DFT results

At the MACE-MPA-0 (machine-learned potential) level, IrPt2NiSi4 in Pm shows a G_Hill of 78.70 GPa and an E_Hill of 206.5 GPa.

When unstrained TiO2 (anatase, I41/amd) is measured, the band gap is 3.2 eV (bulk value). At the LAK level, titanium(IV) oxide in Fm-3m, No. 225 (constrained to the ZrO2 lattice) shows a computed Eg of 1.41 eV.

At the DFT (r2SCAN) level, TiVCN in P4/mmm (on the lattice of TiNbCN) shows a mean nearest-neighbour (NN) spacing of 2.181 Å and a V-site bond length averaged over the 6 nearest neighbours of 2.187 Å.

At the PBE+U level, copper nickel oxide (CuNi5O8) in R-3m, No. 166 shows an a-axis lattice constant of 5.839 Å and a lattice constant c of 14.38 Å.